With DFT-PBEsol, we obtain for cubic barium titanate [Pm-3m, #221] (remark: doubtful: it includes the strain energy of another functional's geometry) an energy relative to the P4mm structure of 3.05 meV/atom.